Compound  System  Method  Remark  Most-stable-site segregation energy, bulk TiSi2 same-site reference, negative when bound [eV]
N_i at the (101) twin boundary in TiSi2 (C54)  1.24 solute atoms per square nanometre, a-axis shortest, c-axis longest  RPBE  not checked against measurements  -0.38